Simulation summary

r²SCAN run on orthorhombic Ti3CrCo2 (space group Cmmm) finished: absolute value of eQV_zz/h at the cobalt nucleus = 13.8 MHz, frequency of the uppermost Co NQR line = 2.96 MHz
r²SCAN+rVV10 run on orthorhombic TaO2Cl (space group Cmcm) finished: absolute value of eQV_zz/h at the chlorine nucleus = 23.8 MHz, frequency of the uppermost Cl NQR line = 12.6 MHz